Simulation summary

Crystal, Symmetry, Case, Functional, Remark, Result, observed
rhombohedral Ag3Al2Cu3, "R-3m, rhombohedral", -, EAM (force field), -, lowest optical phonon at the zone centre (negative if imaginary) 55.36 cm⁻¹, -
tetragonal dimanganese antimonide (Mn2Sb), "P4/nmm, tetragonal", spins ferromagnetic, PBEsol, doubtful, lattice constant c 6.284 Å; mean distance to the nearest neighbour 2.643 Å, "Mn2Sb (Cu2Sb type, P4/nmm): a = 4.08, c = 6.56 Å"
CdMg3O4, Pm, -, PBEsol, -, mean electron effective mass 0.29 electron masses, -
monoclinic Ge7Si4Sn, "Cm, monoclinic", -, MACE-MPA-0 (machine-learned potential), -, formation energy 0.04 eV per atom, -
Ga3AsP2O12, C2, -, r2SCAN, -, mean electron effective mass 0.58 electron masses, -
rhombohedral Ca4HfO6, "R-3c, rhombohedral", -, SevenNet-0 (machine-learned potential), -, shear modulus (Hill average) 37.44 GPa; Young's modulus (Hill average) 98.11 GPa; elastic constant C11 119.2 GPa; elastic constant C12 68.21 GPa; elastic constant C13 47.39 GPa; elastic constant C33 227.5 GPa, -
GaAlSeS, P3m1, -1.2% biaxial strain in the (0001) plane, HSE06@PBE, -, calculated band gap 1.99 eV, -
rhombohedral HfLi8O6, "R-3, rhombohedral", -, PBE, -, volume 9.2 Å³ per atom, -
PbI2, -, "sheet, -1% biaxial strain in its plane", TPSS, -, "energy relative to the unstrained cell 0.689 meV/atom; mean in-plane stress, positive in tension -0.173 N/m", -
MgScGaO4, R3m, "+3% biaxial strain in the (0001) plane, other dimensions held", mBJ, -, mean electron effective mass 0.55 electron masses, -
tetragonal tungsten disilicide, "I4/mmm, tetragonal", "-2.25% uniaxial strain along [100], other dimensions held", PBE, -, "density of states within about 0.2 eV of the Fermi level 0.100 states/eV per atom; energy relative to the unstrained cell 9.559 meV/atom; uniaxial stress, positive in tension -10.12 GPa", -
tetragonal N8Si5Ti, "I-4, tetragonal", -, GFN1-xTB (tight binding), doubtful, hole mass (harmonic mean over directions) 2.777 m_e, -
rhombohedral ordered KBa1.5Sr1.5, "R3m, rhombohedral", -, AM05, -, formation energy 0.08 eV per atom, -
orthorhombic AlAs4B3, "Imm2, orthorhombic", -, LDA, doubtful, density of states within about 0.2 eV of the Fermi level 0.053 states/eV per atom, -
orthorhombic ordered Sn0.5Ge0.25Si0.25, "Pmm2, orthorhombic", -, rSCAN, -, density of states within about 0.2 eV of the Fermi level 0.036 states/eV per atom, -
orthorhombic Ba4O10Ti3, "Cmce, orthorhombic", -1.5% uniaxial strain along [010], rigid-ion Morse (force field), -, volume 13.7 Å³ per atom, -